DFT results

crystal & case & functional & remark & result \\
\hline
one Cl atom on free-standing monolayer 1H-MoS2 with one S vacancy in the upper face & at the transition state for passing through & r2SCAN+rVV10 & bonds of the sheet break open; new bonds form within the sheet; the guest pulls one of the sheet's atoms from its place & harmonic frequency of the adsorbate's highest mode (frozen substrate) 382 cm^-1; wavenumber of the guest's 2nd highest vibration in the harmonic approximation (sheet immobilised) 353 cm^-1; 3rd highest harmonic normal-mode frequency of the guest with all host atoms frozen 105 cm^-1 \\
one N atom on a free-standing h-BN sheet, one layer thick, with a 21.8° tilt boundary of pentagonal and heptagonal rings containing B–B bonds & incident from the upper side and resting where it lands, relaxed defect with inequivalent faces & r2SCAN+rVV10 & - & harmonic frequency of the adsorbate's highest mode (frozen substrate) 840 cm^-1; wavenumber of the guest's 2nd highest vibration in the harmonic approximation (sheet immobilised) 732 cm^-1; 3rd highest harmonic normal-mode frequency of the guest with all host atoms frozen 417 cm^-1 \\
one S atom on freestanding h-BN monolayer with a 4-atom nanopore (one B and its 3 nearest neighbours missing) & at the landing position & r2SCAN+rVV10 & - & harmonic frequency of the adsorbate's highest mode (frozen substrate) 456 cm^-1; wavenumber of the guest's 2nd highest vibration in the harmonic approximation (sheet immobilised) 440 cm^-1; 3rd highest harmonic normal-mode frequency of the guest with all host atoms frozen 174 cm^-1 \\
one Se atom on free-standing graphene with a divacancy rebuilt as three pentagons and three heptagons & at the saddle point for passage through the sheet & r2SCAN+rVV10 & bonds of the sheet break open & harmonic frequency of the adsorbate's highest mode (frozen substrate) 418 cm^-1; wavenumber of the guest's 2nd highest vibration in the harmonic approximation (sheet immobilised) 356 cm^-1 \\
one Si atom on isolated single-layer h-BN with a tetravacancy of one N and its three neighbours, functionalized with 6 H atoms, one on each rim atom & at the saddle point for passage through the sheet & r2SCAN+rVV10 & - & harmonic frequency of the adsorbate's highest mode (frozen substrate) 297 cm^-1; wavenumber of the guest's 2nd highest vibration in the harmonic approximation (sheet immobilised) 285 cm^-1 \\